formula & symmetry & system & functional & remark & result \\
\hline
cubic perovskite RbMnF3 & Pm-3m & Cu substituting for Mn, 1 in 8 & LDA & - & M_tot per cell 4 μB; largest local spin magnetic moment μ_spin 4.309 μB \\
CaIn2Si2 & No. 99 & Pb_In center (site 1 of 2), 8.33% Pb & GGA-PBEsol & - & cell length a 4.398 Å; c lattice constant 7.108 Å; avg. dopant–NN distance (10 neighbors) 3.128 Å; relative variation of the volume per atom 1.256 % \\
WMo3S6Se2 & No. 156 & Sb_Se center (next to 3 W), 1 in 6 & PBE+D3(BJ) & - & substitution energy 2.18 eV \\
Zr4CN3 & No. 47 & neutral V_N center (site 1 of 2), 32-atom cell & GGA-PBE & - & average nearest-neighbor outward relaxation at the defect site 0.070 Å; largest displacement magnitude among host-lattice atoms 0.091 Å \\
SnSiGe2 & No. 156 & P_Ge center (next to 4 Si), 1 in 16 & HSE03 & doubtful & M_tot per cell 0.013 μB; largest local spin magnetic moment μ_spin 0.003 μB \\
LaYTa2O8 & No. 1 & - & GGA-PBEsol & - & orientationally averaged effective hole mass (harmonic average) 2.058 m_e \\
Ga4AsP3 & P-43m & - & PBE+D3(BJ) & - & ΔHf -0.36 eV atom⁻¹ \\
LuYPCl(11-20) surface & No. 160 & 3.9 Å film & GGA-PBEsol & - & work function Φ 2.91 eV \\
ZrO2 & - & film, in (100) orientation,, about 7 Å thick & GGA-PBE & - & cell length a 3.264 Å; b-axis length 4.902 Å; average distance from each atom to its closest neighbor 2.025 Å; out-of-plane distance between the outermost atoms 6.880 Å \\
In2AlP2Sb(010) surface & No. 44 & 4.2 Å film & PW91 & doubtful: it includes the strain energy of another functional's geometry & surface formation energy 0.45 J m-2 \\
TaNbN2 & No. 187 & - & PET-OMAD-S (machine-learned potential) & without LO-TO splitting & highest phonon wavenumber at q = 0 (without LO–TO splitting) 594 cm-1 \\
InAlPAs(11-20) surface & No. 160 & 8.2 Å film & LDA & - & electron affinity χ 4.21 eV \\